DFT results

r²SCAN run on Pb2Cd2S3Se (Pmm2, no. 25) finished: hole conductivity effective mass (directional harmonic mean) = 0.782 m_0, optical transition energy (median) = 4.817 eV